Simulation summary

sodium silicide (No. 15); PBE; computed band gap 1.14 eV
Cd₃Hg₃Sb₄ (No. 111), at 6 gigapascals; PBEsol; density 8.604 g/cm³; mean distance to the nearest neighbour 2.811 Å; mean distance from the Hg site to its 4 nearest neighbours 2.829 Å
TiSnPb₂O₆ (No. 160); LDA (remark: doubtful: it includes the strain energy of another functional's geometry); energy relative to the P21/c structure -0.12 meV/atom
AlB₃N₂As₂ (No. 160); GFN1-xTB (tight binding); density of states within about 0.2 eV of the Fermi level 0.038 states/eV per atom
orthorhombic calcium chloride (No. 58), biaxial ε∥ = +1%, (100) plane; AM05; computed smallest direct gap 5.493 eV; vs measured: unstrained CaCl2 (Pnnm): band gap 10.5 eV (single crystal, XPS and quantum yield)
Al2PSb (P-4m2); PBEsol; computed smallest direct gap 0.532 eV
TlLa₃ (No. 221), biaxial ε∥ = +2.4%, (001) plane; r2SCAN; computed band gap 0.00 eV; vs measured: unstrained TlLa3 (L1_2, AuCu3 type, Pm-3m): band gap 0 eV (a metal, no gap)
SnSiO4 (Cmmm); GW (G0W0 from LDA); computed band gap 4.29 eV
ZrHfN₂ (No. 164); PBEsol; volume 11.6 Å³/atom
SnSi11 (C222), +1.5% biaxial strain in the (001) plane, other dimensions held; PET-MAD-S 1.6 (machine-learned potential); energy relative to the unstrained cell 5.000 meV/atom; mean in-plane stress, positive in tension 3.154 GPa
AlB₅N₆ (No. 189), biaxial ε∥ = +1.5%, (0001) plane; PET-OMAD-S+D3(BJ) (machine-learned potential); energy relative to the unstrained cell 12.61 meV/atom; mean in-plane stress, positive in tension 14.14 GPa
Ti₂SrCaO₆ (No. 99), biaxial ε∥ = -1.5%, (001) plane; MACE-MPA-0 (machine-learned potential); volume 12.3 Å³/atom
Janus SnSSe (P3m1), +3.6% uniaxial strain along [11-20], other dimensions held; PBE+D3(BJ) (remark: doubtful); mean electronic relative permittivity 10.22; long-wavelength refractive index (mean over directions) 3.197
lanthanum hexaboride (No. 221), at 2 gigapascals; LDA; density of states within about 0.2 eV of the Fermi level 0.133 states/eV per atom
MoCrMg₂O₈ (No. 38); PBEsol; lattice constant a 6.361 Å; lattice constant b 5.618 Å; lattice constant c 8.459 Å; density 3.566 g/cm³; mean distance to the nearest neighbour 1.754 Å; shortest distance from O to its first shell of neighbours 1.616 Å
Mn2Ir4HgGe (R-3m); PET-OMat-S (machine-learned potential); volume 15.0 Å³/atom
Mo₄SeTe₇ (No. 156); HSE06@PBE; computed band gap 0.89 eV
GaBS₂ (No. 187), biaxial ε∥ = +1.2%, (0001) plane; HSE06@PBE; computed smallest direct gap 3.256 eV
TiHfSr₂O₆ (No. 25); mBJ; mean electron effective mass 1.98 m_e
GaBPAs (No. 160); LDA; density of states within about 0.2 eV of the Fermi level 0.065 states/eV per atom
NiCo₂Si₆ (No. 164); PBEsol; volume 12.6 Å³/atom
Zn₂CdTe₃ (No. 119); r2SCAN+D3(BJ)-ATM; lowest optical phonon at the zone centre (negative if imaginary) 40.41 cm⁻¹
GeSi2 (C2/c); GFN1-xTB (tight binding); volume 22.8 Å³/atom
Mn₂CaSb₂ (No. 164); PBE (remark: without LO-TO splitting); highest zone-center phonon frequency 217 cm-1
Pt₃Ir₃Zr₂B₂ (No. 99); PBEsol; density of states within about 0.2 eV of the Fermi level 0.411 states/eV per atom
germanium tetraiodide (No. 215), lattice fixed to that of SnI₄; rev-vdW-DF2; lowest optical phonon at the zone centre (negative if imaginary) 40.76 cm⁻¹
MnP-type nickel monosilicide; PBE; density of states within about 0.2 eV of the Fermi level 0.289 states/eV per atom
elpasolite CLLC (No. 225), at 4 gigapascals; PET-OMat-S (machine-learned potential); volume 27.5 Å³/atom
magnesium metasilicate (No. 155), uniaxial strain ∥ [11̄00]: +1.2%; MACE-MPA-0+D3(BJ) (machine-learned potential); energy relative to the unstrained cell 1.121 meV/atom; uniaxial stress, positive in tension 3.394 GPa
molybdenum sulfide selenide (No. 187); GFN1-xTB (tight binding) (remark: doubtful: it relaxed to a cell whose proportions differ from the given one's by over 8%); volume 19.1 Å³/atom
PbCO4 (I41md); r2SCAN (remark: doubtful: the gap is so narrow that the bands may be inverted); hole mass (harmonic mean over directions) 3.751 m_e
hexagonal gallium nitride; WC (remark: doubtful: it includes the strain energy of another functional's geometry); formation energy -0.58 eV/atom; vs measured: formation enthalpy -160 kJ/mol